Calculated properties

| Compound | Space group | System | Method | Remark | Maximum zone-center phonon frequency (no LO-TO splitting) [cm^-1] |
|---|---|---|---|---|---|
| ferroelectric LiTaO3 | No. 161 | biaxial ε∥ = -1.2%, (0001) plane | SevenNet-l3i5+D3(BJ) (machine-learned potential) | without LO-TO splitting | 911 |